crystal, symmetry, system, theory, remark, result
ferroelectric LiNbO3, -, "Sb incorporated on the Li sublattice, with the pure elements as reservoirs", r²SCAN with HSE06 band edges, an unsure finite-size correction; not checked against measurements, formation energy ΔE_f with the Fermi level at the center of the bandgap 0.78 eV; thermodynamically stable charge state at E_F = E_VBM + E_g/2 4 e
wurtzite CdSe, "P6_3mc, No. 186", "Co incorporated on the Cd sublattice, with the pure elements as reservoirs", hybrid DFT (HSE06), a hybrid suits this metal reservoir poorly; not checked against measurements, formation energy ΔE_f with the Fermi level at the center of the bandgap -0.03 eV; thermodynamically stable charge state at E_F = E_VBM + E_g/2 0.00 e; formation energy in the 0 charge state with the Fermi level at the valence band maximum -0.03 eV
zinc blende GaP, "F-43m, No. 216", "interstitial Ni atom, with the pure elements as reservoirs", hybrid DFT (HSE06), a lower state may be missing; a hybrid suits this metal reservoir poorly; not checked against measurements, formation energy ΔE_f with the Fermi level at the center of the bandgap 1.21 eV; thermodynamically stable charge state at E_F = E_VBM + E_g/2 0.00 e; formation energy in the +1 charge state with the Fermi level at the valence band maximum 0.48 eV; formation energy in the 0 charge state with the Fermi level at the valence band maximum 1.21 eV
anatase TiO2, "I4_1/amd, No. 141", "Ag incorporated on the Ti sublattice, with the pure elements as reservoirs", r²SCAN with HSE06 band edges, not checked against measurements, formation energy ΔE_f with the Fermi level at the center of the bandgap 11.85 eV; thermodynamically stable charge state at E_F = E_VBM + E_g/2 -1 e
Si-I, -, "interstitial Mg atom, with the pure elements as reservoirs", r²SCAN with HSE06 band edges, a lower state may be missing; not checked against measurements, formation energy ΔE_f with the Fermi level at the center of the bandgap 1.89 eV; thermodynamically stable charge state at E_F = E_VBM + E_g/2 2 e
alpha-Ga2O3, R-3c, "interstitial B, with the pure elements as reservoirs", hybrid DFT (HSE06), a lower state may be missing; not checked against measurements, formation energy ΔE_f with the Fermi level at the center of the bandgap -2.40 eV; thermodynamically stable charge state at E_F = E_VBM + E_g/2 3 e; formation energy in the +3 charge state with the Fermi level at the valence band maximum -9.36 eV; formation energy in the +1 charge state with the Fermi level at the valence band maximum -0.60 eV
ZnInGaO4, R3m, "Pt on Ga's site, with the pure elements as reservoirs", r²SCAN with HSE06 band edges, not checked against measurements, formation energy ΔE_f with the Fermi level at the center of the bandgap 5.70 eV; thermodynamically stable charge state at E_F = E_VBM + E_g/2 0.00 e
beta-Si3N4, -, "interstitial Cr atom, with the pure elements as reservoirs", hybrid DFT (HSE06), a lower state may be missing; a hybrid suits this metal reservoir poorly; not checked against measurements, formation energy ΔE_f with the Fermi level at the center of the bandgap 2.69 eV; thermodynamically stable charge state at E_F = E_VBM + E_g/2 1 e; formation energy in the +2 charge state with the Fermi level at the valence band maximum -1.96 eV; formation energy in the +1 charge state with the Fermi level at the valence band maximum -0.19 eV; formation energy in the -1 charge state with the Fermi level at the valence band maximum 10.10 eV; formation energy in the -3 charge state with the Fermi level at the valence band maximum 20.79 eV
alpha-TeO2, "P4_12_12, No. 92", "S incorporated on the O sublattice, in the growth that favours it most, with chemical potentials relative to the elements of -1.02 eV for S and -1.58 eV for O", r²SCAN with HSE06 band edges, not checked against measurements, formation energy ΔE_f with the Fermi level at the center of the bandgap 2.18 eV
YAl3N4, "Cm, No. 8", "Si incorporated on the Y sublattice, an ordered alloy, with the pure elements as reservoirs", hybrid DFT (HSE06), a hybrid suits this metal reservoir poorly; not checked against measurements, formation energy ΔE_f with the Fermi level at the center of the bandgap -1.51 eV; thermodynamically stable charge state at E_F = E_VBM + E_g/2 1 e; formation energy in the +1 charge state with the Fermi level at the valence band maximum -3.38 eV
WO3, "P2_1/c, No. 14", "Mg incorporated on the W sublattice, with the pure elements as reservoirs", rev-vdW-DF2 with HSE06 band edges, not checked against measurements, formation energy ΔE_f with the Fermi level at the center of the bandgap 5.54 eV; thermodynamically stable charge state at E_F = E_VBM + E_g/2 -1 e
2H-WSe2, -, "Pb incorporated on the W sublattice, with the pure elements as reservoirs", rev-vdW-DF2 with HSE06 band edges, not checked against measurements, formation energy ΔE_f with the Fermi level at the center of the bandgap 4.97 eV; thermodynamically stable charge state at E_F = E_VBM + E_g/2 -1 e
Al7BN8, "Cm, No. 8", "C incorporated on the Al sublattice, an ordered alloy, on the 4b site with 4 N neighbours at a mean 1.90 Å, with the pure elements as reservoirs", rev-vdW-DF2 with HSE06 band edges, not checked against measurements, formation energy ΔE_f with the Fermi level at the center of the bandgap 5.30 eV; thermodynamically stable charge state at E_F = E_VBM + E_g/2 1 e
diamond-cubic Ge, "Fd-3m, No. 227", "substitutional As dopant, with the pure elements as reservoirs", hybrid DFT (HSE06), an unsure finite-size correction; not checked against measurements, formation energy ΔE_f with the Fermi level at the center of the bandgap 0.40 eV; thermodynamically stable charge state at E_F = E_VBM + E_g/2 1 e; formation energy in the +1 charge state with the Fermi level at the valence band maximum 0.02 eV
cubic SrTiO3, Pm-3m, "Fe on Ti's site, with the pure elements as reservoirs", hybrid DFT (HSE06), a hybrid suits this metal reservoir poorly; not checked against measurements, formation energy ΔE_f with the Fermi level at the center of the bandgap 5.51 eV; thermodynamically stable charge state at E_F = E_VBM + E_g/2 -1 e; formation energy in the +2 charge state with the Fermi level at the valence band maximum 5.21 eV; formation energy in the +1 charge state with the Fermi level at the valence band maximum 5.55 eV; formation energy in the -1 charge state with the Fermi level at the valence band maximum 7.18 eV; formation energy in the -2 charge state with the Fermi level at the valence band maximum 9.99 eV
cubic BAs, F-43m, "Ru on B's site, with the pure elements as reservoirs", r²SCAN with HSE06 band edges, not checked against measurements, formation energy ΔE_f with the Fermi level at the center of the bandgap 2.76 eV; thermodynamically stable charge state at E_F = E_VBM + E_g/2 1 e
zinc-blende InAs, F-43m, "F on As's site, with the pure elements as reservoirs", rev-vdW-DF2 with HSE06 band edges, not checked against measurements, formation energy ΔE_f with the Fermi level at the center of the bandgap -1.89 eV; thermodynamically stable charge state at E_F = E_VBM + E_g/2 0.00 e
rhombohedral GeTe, -, "Hf incorporated on the Ge sublattice, with the pure elements as reservoirs", r²SCAN+rVV10 with HSE06 band edges, not checked against measurements, formation energy ΔE_f with the Fermi level at the center of the bandgap -1.00 eV; thermodynamically stable charge state at E_F = E_VBM + E_g/2 2 e
In3AlAs4, "P-43m, No. 215", "Zn incorporated on the In sublattice, an ordered alloy, with the pure elements as reservoirs", hybrid DFT (HSE06), not checked against measurements, formation energy ΔE_f with the Fermi level at the center of the bandgap 0.44 eV; thermodynamically stable charge state at E_F = E_VBM + E_g/2 -1 e; formation energy in the -1 charge state with the Fermi level at the valence band maximum 0.96 eV
Si2CN4, "Aea2, No. 41", "interstitial Mg atom, with the pure elements as reservoirs", rev-vdW-DF2 with HSE06 band edges, a lower state may be missing; not checked against measurements, formation energy ΔE_f with the Fermi level at the center of the bandgap 0.77 eV; thermodynamically stable charge state at E_F = E_VBM + E_g/2 2 e
zinc-blende GeSi, F-43m, "interstitial Li, with the pure elements as reservoirs", rev-vdW-DF2 with HSE06 band edges, a lower state may be missing; not checked against measurements, formation energy ΔE_f with the Fermi level at the center of the bandgap 0.12 eV; thermodynamically stable charge state at E_F = E_VBM + E_g/2 1 e
monoclinic ZrO2, -, "Ge incorporated on the Zr sublattice, with the pure elements as reservoirs", r²SCAN with HSE06 band edges, not checked against measurements, formation energy ΔE_f with the Fermi level at the center of the bandgap 7.09 eV; thermodynamically stable charge state at E_F = E_VBM + E_g/2 0.00 e
cristobalite-like GeSe2, "I-42d, No. 122", "interstitial O atom, with the pure elements as reservoirs", hybrid DFT (HSE06), a lower state may be missing; the guest may have taken a host atom's site; not checked against measurements, formation energy ΔE_f with the Fermi level at the center of the bandgap -0.58 eV; thermodynamically stable charge state at E_F = E_VBM + E_g/2 0.00 e; formation energy in the 0 charge state with the Fermi level at the valence band maximum -0.58 eV
monoclinic As2Se3, "P2_1/c, No. 14", "In incorporated on the As sublattice, on the 4e site with 3 Se neighbours at a mean 2.42 Å, with the pure elements as reservoirs", hybrid DFT (HSE06), not checked against measurements, formation energy ΔE_f with the Fermi level at the center of the bandgap -0.51 eV; thermodynamically stable charge state at E_F = E_VBM + E_g/2 0.00 e; formation energy in the 0 charge state with the Fermi level at the valence band maximum -0.51 eV